amorphous SiCN:H dielectric whose H atomic fraction is 21% (represented by Si₄₆N₃₂C₂₆H₂₈), reaction Si-H + H2 → Si-H + H2 of one molecule with one Si-H bond, at one 1.46 Å bond picked as typical, with the attacked Si bonded to 1 H and 3 N, and the leaving H to 1 Si, in the product / r2SCAN+rVV10 (remark: the glass is a bond-switching model) / Si···H separation of the attacked centre and the guest molecule's attacking atom: 1.46 Å